DFT results

compound; case; theory; remark; Fermi level, counted upwards from the conduction band minimum, at which the ion takes two electrons and parts into a neutral O vacancy and a distant ion (charge +1) [eV]
F on O's site in amorphous InGaZnO4 of low density (4.75 g/cm³); at an O site originally bonded to Ga at 1.84 Å, Ga at 2.02 Å, In at 2.25 Å, Zn at 2.35 Å; HISS; "a learned potential made the glass; not checked against measurements; one site in one model"; 0.30